Simulation summary

Formula  Space group  Method  Result  observed
Rb3Mn2O8  R-3m  r2SCAN  ρ_calc 3.68 g/cm3; energy relative to competing phases -20 meV/atom; cohesive energy 4.15 eV per atom; density of states at the Fermi energy 0.51 per eV per atom  -
PbSeO3  P21/c  PBE  E_f -1.03 eV per atom  PbSeO3 (monoclinic, P21/m): formation enthalpy = -537.6 kJ/mol (298 K)
orthorhombic MnVO4  Imma  r2SCAN  maximum magnetic moment on an individual atom 3.14 μ_B; saturation magnetization 0.00 T; magnetic energy difference ΔE = E_other − E_FM (lowest-energy other order) -62 meV per magnetic atom  -
rhombohedral NiMnAl2O6  R3  r2SCAN+U  ρ_calc 4.87 g/cm3; energy relative to competing phases 18 meV/atom  -
tetragonal MgRu2P2  I4/mmm  the learned potential PET-MAD, at its own relaxed structure and not DFT's  MLFF-relaxed volume 14.71 Å^3/atom; formation energy after relaxation with a machine-learned potential only -0.723 eV per atom; energy above the hull after geometry optimization with a machine-learning force field alone -67 meV/atom  -
trigonal Ti3SBr7  P3m1  r2SCAN+rVV10  atomic volume 25.3 Å^3/atom  -
Ca2Pd2Zn  Immm  PBE  atomic volume 21.8 Å^3/atom  -
trigonal Cs2PbF6  P-3m1  r2SCAN  atomic volume 19.9 Å^3/atom  -
hexagonal KNaO  P-62m  r2SCAN  ρ_calc 2.71 g/cm3; energy relative to competing phases 64 meV/atom; cohesive energy 2.79 eV per atom  -
orthorhombic ZrSnS3  Pnma  r2SCAN+rVV10  ρ_calc 4.24 g/cm3; energy relative to competing phases -15 meV/atom; cohesive energy 5.04 eV per atom  density = 4.302 g/cm³ (orthorhombic, calculated from X-ray cell)
rhombohedral CsRhF6  R-3  r2SCAN  magnetic moment per atom 0.00 Bohr magnetons per atom  -
trigonal FeZrCl6  P-31c  constrained RPA (on PBEsol's bands without spin)  constrained-RPA on-site interaction U for the frontier d manifold 3.7 eV; Hund's exchange J_H of the frontier d bands from constrained RPA 0.47 eV; U/W for the frontier d manifold in the constrained random-phase approximation 4.16  -